Computed values

Formula	Symmetry	Theory	Result
RhPt6Zn	P4/mmm	r²SCAN	m(Rh) 0.94 μB
AuMnAg2Cl6	#1	r²SCAN+U+rVV10	m(Mn) 4.29 μB; m(Au) -0.08 μB